Calculated properties

the aqueous species Ni(C<sub>2</sub>H<sub>2</sub>N<sub>3</sub>)(C<sub>2</sub>H<sub>3</sub>N<sub>3</sub>)(H<sub>2</sub>O)<sub>4</sub>⁺ (octahedral, triplet, ligand bound by 2 ring N, protonated at ring N; ligand, in any protonation state: 1,2,4-triazole) was studied in ωB97M-V/SMD//B3LYP-D4 with no outer waters, where its lowest Wiberg bond order from Ni to the ligand's ring N equals 0.22, its highest Wiberg bond order from Ni to the ligand's ring N equals 0.25, its Ni–O<sub>w</sub> Wiberg bond index (min) equals 0.14 and its maximum nickel–water bond order (Wiberg) equals 0.15.